First-principles data

Cs<sub>2</sub>Se<sub>3</sub>S<sub>2</sub> in Cm by HSE06 => calculated band gap E<sub>g</sub> 2.01 eV